Computed values

When the reaction Ni(OCH3)2* + 2 H* (on O) → Ni vacancy holding 2 H + Ni(OCH3)2(g) at a top Ni atom (originally bonded to 5 O) on bare NiO(100) (1.38 nm² cell) is calculated with r²SCAN+rVV10 (remark: not checked against measurements; another spin state is close in energy), the E<sub>des</sub> of the etch product is 3.11 eV.
We ran r²SCAN+SOC + Boltzmann transport with a constant mean free path on hexagonal Hg3 Sr1 [P6<sub>3</sub>/mmc, no. 194] (r2SCAN structure) (remark: not checked against measurements) and found that its Δρ<sub>⊥</sub>/ρ<sub>0</sub> (orbital, averaged over three axes, Bλ = 100 T·nm) is 3.8 %, its Δρ<sub>⊥</sub>/ρ<sub>0</sub> (orbital, averaged over three axes, Bλ = 1000 T·nm) is 73 %, its relative resistivity change from orbital motion in a longitudinal magnetic field, averaged over three axes at Bℓ = 100 T nm is 1.8 % and its relative resistivity change from orbital motion in a longitudinal magnetic field, averaged over three axes at Bℓ = 1000 T nm is 29 %.
When a Si dangling bond (backed by two Si and one O) near the interface of HfO2/SiO2 on Si(001) (0.5 Å into the Si from interface 4, the lower (001) face of Si against SiO2, total charge +1, reaction: Si-H → bare Si + H in a nearby bond) is calculated with DFT (r2SCAN) (remark: one path at one site in one model; the same calculation in HSE06 missed its lab check), the energy of the transition state relative to the neutral passivated site alone and a hole at the valence edge of Si is 2.63 eV and the energy of the final state relative to the neutral passivated site alone and a hole at the valence edge of Si is 1.76 eV.
When the Zn<sub>i</sub> defect in zinc-blende Si<sub>0.5</sub>Ge<sub>0.5</sub> (an ordered alloy, net spin 0 μB at charge +2 and 1 μB at charge +1) is calculated with DD-r²SCAN (remark: such values missed their lab check), the lattice relaxation energy in charge state +2, starting from the relaxed structure of charge state +1 is 0.02 eV, the electron–phonon coupling strength (Huang–Rhys factor) in charge state +2, from the geometry of charge state +1 is 0.58, the accepting-mode phonon energy ħΩ for charge state +2, along the +2/+1 configuration coordinate is 26 meV, the lattice relaxation energy in charge state +1, starting from the relaxed structure of charge state +2 is 0.01 eV, the electron–phonon coupling strength (Huang–Rhys factor) in charge state +1, from the geometry of charge state +2 is 0.58 and the accepting-mode phonon energy ħΩ for charge state +1, along the +2/+1 configuration coordinate is 26 meV.